Computed values

compound, case, method, remark, d_Mo-H [Å], smallest bonded Mo–Mo distance [Å], longest Mo–Mo bond length [Å]
clean Mo(110), "surface Mo atom (bonded to H and 10 Mo; level with the adsorbate-free surface's top heavy atom; one of 2 alike) beside reacted MeOH (split into CH3O (on Mo) and H (on Mo)), coverage 0.89 per nm²", r2SCAN+rVV10, other products may be lower, 2.07, 2.63, 3.17